Calculated properties

intermetallic Zr4Mn5Ni3 (Amm2, no. 38)
functional: r²SCAN
magnetic moment per atom: 0.6 μB/atom